Simulation summary

[LDA on r2SCAN+rVV10 geometries] free-standing Hf0.5Zr0.5O2 slab (parent phase: tetragonal P42/nmc, orientation: (101), cation layers: 6), indexed on a 3.6 × 3.6 × 5.2 Å cell, Hf and Zr in alternate planes, bare, 1 Ba for Hf and 1 O vacancy per 45 Å² cell, dopants in the outermost cation layer (remark: the same calculation in r2SCAN+rVV10 missed its lab check; the doped film is only metastable; includes the doped film's leaving its phase with the dopants in the middle): Ba segregation energy relative to the film center, negative if favourable = -2.449 eV per Ba